Simulation summary

| Compound | Symmetry | Theory | Result |
|---|---|---|---|
| LaY$_{2}$Al$_{3}$ | P4/mmm, tetragonal | r²SCAN | elastic constant (C11) 78.6 GPa; elastic constant (C12) 50.0 GPa; elastic constant (C13) 49.9 GPa; elastic constant (C33) 82.7 GPa; elastic constant (C44) 61.8 GPa; elastic constant (C66) 64.8 GPa |
| K$_{2}$Ca$_{2}$(SO$_{4}$)$_{3}$ | P2$_{1}$3, cubic | r²SCAN | distance to the next valence band 0.00 eV |